Compound	Space group	System	Theory	Shortest iodine-tantalum distance [Å]	Shortest iodine-carbon distance [Å]	I–vacancy distance (vacancy on the nearest ideal C site) [Å]
TaC	Fm-3m	interstitial I, most stable site, I takes a site of C and pushes that atom out, I next to 6 Ta and 12 C, host C displaced off the lattice sites	DFT (r2SCAN)	2.58	2.93	0.22